Calculated properties

Crystal & Case & Functional & Remark & Result \\
\hline
Ta(CH₃)₂(NH)Cl₂* decomposition to Ta(CH₃)₂Cl₂* and NH* over the N-terminated (10-11) facet of epsilon-TaN & - & r²SCAN+rVV10//rev-vdW-DF2 & this method puts whole depositions too far uphill & ΔE_rxn (species adsorbed separately) -0.47 eV \\
periclase (MgO) & F(O)-Ga(Mg) pair, charge +1, spin 1/2, about C4v symmetry, nucleus: O with 6 Mg at 2.07 to 2.11 Å, 4.66 Å from the atom with the most spin, mean of 4 alike & r²SCAN on HSE06 geometries & this charge is never the stable one; in a test radical the isotropic part was over 25% off the all-electron value & isotropic ¹⁷O hyperfine constant A_iso -4.37 MHz; ¹⁷O dipolar hyperfine coupling T (A∥ = a_iso + 2T) -0.39 MHz \\
(0001) surface of β-Si₃N₄ bearing 6.0 NH₂ and 6.0 NH per square nanometer & band of the symmetric C-H stretch of CH2 bonded to C and Si (mixed with the symmetric C-H stretch of CH3 bonded to O; one mode per cell) at the reacting site after the step N-H* + Si(nPr)(OMe)3 → N-Si(nPr)(OMe)2* + MeOH, 1.5 nm² per periodic cell & DFT (PBEsol) & such values missed their lab check in r2SCAN+rVV10; the product may have lower forms & harmonic wavenumber 2919 cm-1 \\
previously adsorbate-free (110) face of rutile-structure GeO₂ in which 2 fluorine atoms take the place of each of 0.9 oxygen atoms per nm² & reaction O(surface) + 2 HF(g) → 2 F(surface) + H2O(g), 1.07 nm² slab cell & rev-vdW-DF2//r²SCAN+rVV10 & not checked against measurements; sensitive to the slab's thickness & cumulative average reaction energy up to this coverage, starting from zero -1.34 eV \\